Within PET-OMat-S+D3(BJ) (machine-learned potential), a sheet of InGaSSe (two layers, parallel, Se over In) is found to have a binding energy of the two layers of 0.294 J/m².

Within r²SCAN+D3(BJ), a sheet of ordered AlSe0.5S0.5 (bilayer, parallel stacking, Se over Al) is found to have a binding energy of the two layers of 0.237 J/m².

Within PBE+D3(BJ), a sheet of SnSe2 (two layers, turned 180°, Se over Se) is found to have a binding energy of the two layers of 0.196 J/m².

Within PBE+D3(BJ), a sheet of PtS2 (platinum disulfide) (bilayer, parallel stacking, S over Pt) is found to have a binding energy of the two layers of 0.411 J/m².